DFT results

| Compound | Space group | Case | Functional | Remark | Result |
|---|---|---|---|---|---|
| monoclinic ZrO2 | P2_1/c | Os on the Zr site, charge 0, spin 1, about C1 symmetry, nucleus: O with 1 Os at 2.05 Å and 3 Zr at 2.18 to 2.33 Å, 2.05 Å from the atom with the most spin | DD-PBE0 on HSE06 geometries | - | a_iso(¹⁷O) -5.15 MHz; uniaxial hyperfine constant b of the oxygen-17 nucleus (A∥ = a + 2b) 3.81 MHz; ¹⁷O quadrupolar coupling constant CQ -2.73 MHz; Voronoi atomic spin population ρ 0.089 electrons |
| Si(111) surface with every top-layer Si capped by one OH, after 7.8 OH per nm² are exchanged for F | - | removal of one surface atom as SiF2(g), cell area 1.15 nm² | rev-vdW-DF2//r²SCAN+rVV10 | not checked against measurements; an upper bound | energy cost of removal at the easiest site found, with any ligands abstracted from the surface 4.36 eV |
| layered hexagonal GaN alloyed with Be and Si (25% and 25% of the cation sublattice, respectively), flat layers imposed | - | fully relaxed, single Ga24Be12Si12N48 SQS | HSE06 on r²SCAN+rVV10 geometries | not checked against measurements | total energy relative to the wurtzite structure 482.0 meV per formula unit |
| Ru(0001)-p(2×2)-O (θ = 1/4, hcp sites) | - | Br atom (bonded to Si, and to Ru of the surface; one of 3 alike) of intact adsorbed SiBr4, adsorbate coverage of 0.99 per nm² | r²SCAN on r²SCAN+rVV10 geometries | at best metastable, as a reacted form is lower | Bader atomic charge q(Br) in the electronic ground state -0.52 e; Br Bader charge (core-hole state, incl. hole charge) 0.01 e; Bader electrons gained by the adsorbate upon core-hole creation (overestimates the charge transfer) 0.62 |
| hydroxylated α-cristobalite SiO2(101) (single silanols, 4.9 OH/nm²) | - | reaction La-O-H* + LaCp3 → La-O-La(C5H5)2* + CpH (next cycle's ligand exchange; following O-H* + LaCp3 → O-La(C5H5)2* + CpH and then O-La(C5H5)2* + H2O → O-La(C5H5)(OH)* + CpH and then O-La(C5H5)(OH)* + H2O → O-La(OH)2* + CpH; the grafted La is bonded to two O and two OH of the surface), simulation cell of area 1.63 nm² | transition-state theory on r²SCAN+rVV10 | this method missed its lab check on barriers; a higher saddle may lie on the way; the reference surface relaxed to a lower form; the starting fragment isn't quite the equation's | decadic logarithm of the unimolecular rate constant (s⁻¹) for reaction of the adsorbed complex at 100 °C 2.2; decadic logarithm of the unimolecular rate constant (s⁻¹) for reaction of the adsorbed complex at 200 °C 4.5; decadic logarithm of the unimolecular rate constant (s⁻¹) for reaction of the adsorbed complex at 300 °C 6.0; decadic logarithm of the unimolecular rate constant (s⁻¹) for reaction of the adsorbed complex at 400 °C 7.0 |
| non-crystalline In-Zn oxide of metal composition In:Zn = 1:5 | - | O atom (neighbours Zn at 1.94 Å (which has 4 O), Zn at 1.95 Å (4 O), Zn at 2.02 Å (4 O), In at 2.23 Å (6 O); 3.99 Å from the defect) at an O vacancy (charge 0; the missing O was bonded to 2 In and 2 Zn; nearest metals In at 1.2 Å, Zn at 2.0 Å, In at 2.5 Å, Zn at 2.7 Å and Zn at 3.6 Å) | r²SCAN ΔSCF | not checked against measurements; a learned potential made the glass | O 1s core-level shift (CLS) from the mean O binding energy in the pristine film -0.19 eV |
| non-crystalline In-Ga oxide of metal composition In:Ga = 1:5 | - | O atom (bonded to 1 In and 2 Ga; to 1 In and 3 Ga without the defect; 2.86 Å from the defect) at an O vacancy (charge 0; the missing O was bonded to 1 In and 2 Ga; nearest metals In at 1.8 Å, Ga at 1.8 Å, Ga at 3.0 Å, Ga at 3.1 Å and Ga at 3.5 Å) | r²SCAN | not checked against measurements; a learned potential made the glass; with the core hole its sign may differ | O 1s binding energy shift without final-state effects, relative to the O average in the defect-free film 0.37 eV; initial-state contribution to the O 1s binding energy shift, referenced to the same atom with no defect present -0.44 eV |
| gas-phase formation of WH(O)F3 and GeH3F from WOF4 and GeH4 via ligand exchange | - | - | r²SCAN-D4//ωB97X-D3(BJ) | not checked against measurements | reaction enthalpy ΔHr (298 K) 92.7 kJ/mol |
| reaction SiH3N(CH3)2* → SiH2N(CH3)2* + H* on Si-terminated CoSi2(111) precovered with 3.6 CO per nm² | - | A = 1.12 nm² | optB88-vdW//rev-vdW-DF2 | the same calculation in rev-vdW-DF2 missed its lab check on clean surfaces' barriers; the clean surface was searched harder than the layer; the clean surface's value is doubtful | change in apparent activation energy relative to the clean surface, both measured from the gas phase 0.15 eV |
| wurtzite AlN with Mg on 25% of the cation sites and Zr on 25% of the cation sites, with the dopants confined to every second basal plane | - | stress-free, Al24Mg12Zr12N48 cell, lowest unconstrained path found for polarization reversal in 48 formula units | r²SCAN+rVV10 | - | transition-state cell volume normalized per cation site 23.52 Å³; lattice parameter ratio c/a of the transition-state structure 1.333; calculated VBM–CBM gap (at the transition state) 2.33 eV |
| the reaction HCOOH* → HCOO* + H* on Mo(110) precovered with 1.7 (CH3)3CN per nm² | - | 1.75 nm² cell | harmonic transition-state theory on r²SCAN+rVV10//rev-vdW-DF2 | the same calculation in rev-vdW-DF2 missed its lab check on clean surfaces' barriers; further bonds break past the saddle | log10 kf(200 °C) in s⁻¹ 10.2; log10 kf(300 °C) in s⁻¹ 10.7; log10 kf(400 °C) in s⁻¹ 11.1; lg(k_rev/s⁻¹) at 300 °C, site-normalised, unit coverages -2.4 |
| the gas-phase dissociative electron attachment e⁻ + BMe2(NC4H8) → BMe2⁻ + NC4H8 | - | ligand: pyrrolidino | PBE0-D3(BJ)//ωB97X-D3(BJ) | not checked against measurements | 0 K thermochemical threshold energy 5.22 eV |
| BCl3 on GaN(0001) with a 3/4-monolayer H termination on surface Ga (25% of top Ga uncapped) | - | molecularly adsorbed at 0.95 per nm² | r²SCAN+rVV10 | the slab has an unscreened polarization field; a bond of the surface opens | shortest bond from adsorbate Cl to surface Ga 2.39 angstrom; shortest bond from adsorbate B to surface H 1.25 angstrom; largest Δd(B-Cl) on adsorption 0.169 angstrom |
| H-capped In0.5Ga0.5P(001)-(2×2) | - | band of the Zn-C stretch of CH3 bonded to Zn (one mode per cell) at the reacting site after the step Zn(CH3)2(g) + H* → ZnCH3* + CH4(g) (at a surface P atom; with one H on each dimer), simulation cell of 1.3 nm² | PBEsol | not checked against measurements; the product may have lower forms | IIR per cell (E ⊥ surface) 14 km/mol |
| ordered Hf0.5Zr0.5O2 | Pc | Zr monovacancy paired with an O monovacancy, on the O sublattice with 1 Hf and 2 Zr neighbours, average bond length 2.11 Å, total magnetization 0 μB for q = 0 and 1 μB for q = -1 | HISS | one charge is never the lowest (negative U); such values missed their lab check | classical (Franck-Condon) emission energy for radiative electron capture at charge 0 0.09 eV |
| bare (110) face of AlAs | - | reaction P2(g) → P2* (adsorption of a growth species), simulation cell of area 1.36 nm² | r²SCAN+rVV10 | not checked against measurements | adsorption energy, E_ads < 0 for a bound state -1.20 eV |
| the aqueous cleavage of the Si-O bond of Si(CH3)3-OSi(OH)3 (a cluster model of a silylated oxide or low-k film) by H3PO4 with H3O⁺ | - | 3 further explicit waters, etchant at 1 mol/L, its parts already together, direct path with no adduct | r²SCAN-D4/SMD//B3LYP-D4 | this method missed its lab check | Gibbs free energy of the reactant complex relative to the separated reactants at 25 °C 22.0 kJ/mol; Gibbs free energy of the product complex relative to the separated reactants at 25 °C 13.5 kJ/mol |
| an extra Rh atom in amorphous SiO2 of ordinary density, built by bond switching | - | charge 0, mean over cells' lowest sites | r²SCAN | the glass is a bond-switching model | Bader charge of Rh 0.02 e; total magnetisation 1 μB |
| 4H-SiC | - | Ir interstitial, 4H polytype, charge 0, spin 1/2, about C1 symmetry, nucleus: Si with 4 C at 1.77 to 1.89 Å, 1.77 Å from the atom with the most spin | r²SCAN on HSE06 geometries | - | Voronoi atomic spin population ρ 0.026 electrons |
| a-GeS2 | - | reaction Ge-S + NH3 → Ge-NH2 + H-S of one molecule with one Ge-S bond, 3 typical bonds, averaged | r²SCAN on r²SCAN+rVV10 geometries | barely checked against measurements; a learned potential made the glass; probably about 0.2 eV too low, to judge by coupled cluster on molecules; at some sites a higher saddle may lie on the way; at some sites it includes the molecule's move from another atom, where it may react more easily | ΔE‡ relative to the molecule's lowest minimum beside the bond 1.26 eV |
| 2-atom Sb nanocluster on a bare rutile TiO2(110) support | - | unreacted adsorbed state | HSE06+D3(BJ)//r²SCAN+rVV10 | the same calculation in r2SCAN+rVV10 missed its lab check; depends on the slab's thickness | energy of the heaped or upright form relative to the flat-lying form 0.78 eV |
| [Ru(C2H8N2)2(H2O)2]3+ = [Ru(C2H8N2)2(OH)(H2O)]2+ + H+ (aqueous) | - | ligand, in any protonation state: ethylenediamine | ωB97M-V/SMD//B3LYP-D4 with no outer waters and a literature proton hydration energy | this method missed its lab check; the method's mean absolute error on like measurements is 4.1 log units | pK_a at 25 °C -2.4; standard reaction free energy ΔG° at 25 °C -13.8 kJ/mol |
| the third transition state in the aqueous cleavage of the Hf-O bond of Hf(OH)3-OY(OH)2(H2O) (a cluster model of doped or mixed HfO2) by HF with H3O⁺ | - | 3 further explicit waters, etchant at 1 mol/L, its parts already together, a path on which the metal first binds the new group; at this point: Hf-O breaks | B3LYP-D4/C-PCM | - | magnitude of the imaginary vibrational frequency 32 cm⁻¹ |
| non-crystalline In-Zn oxide of metal composition In:Zn = 1:3 | - | O atom (of a hydroxyl; neighbours Zn at 2.01 Å (which has 4 O), In at 2.10 Å (5 O), In at 2.54 Å (6 O); H at 0.997 Å; 1.0 Å from the defect) at interstitial H (charge +1; as a hydroxyl; nearest metals Zn at 2.3 Å, Zn at 2.5 Å, In at 2.8 Å, In at 2.8 Å and In at 3.0 Å), smeared by 1 eV, energy axis anchored to the peak position measured for ZnO | r²SCAN with a full core hole | such values missed their lab check; a learned potential made the glass; includes a lasting rearrangement of the glass | O K-edge absorption onset at a cross section of 0.25 Mb 533.17 eV; O K-edge XAS centroid (528–548 eV) 539.47 eV; X-ray absorption peak energy Ep (O K edge, 1st of 2 peaks) 537.7 eV; E_peak (O K-edge XAS, 2nd of 2 peaks) 541.7 eV |